DFT results

HSE06 run on alpha-quartz SiO2 (space group P3221), S on O's site, charge +1, spin 1/2, about C1 symmetry, nucleus: O with 2 Si at 1.62 Å, 3.11 Å from the atom with the most spin finished: Fermi contact hyperfine coupling a_iso of ¹⁷O = -9.13 MHz, anisotropic ¹⁷O hyperfine coupling constant b (A∥ = a + 2b) = -3.38 MHz, ¹⁷O NQCC = -5.31 MHz, quadrupolar asymmetry parameter η_Q = 0.31, site spin magnetisation (Voronoi-cell integration) = 0.022 electrons, s contribution to the site's PAW-sphere spin magnetisation = 0.001 electrons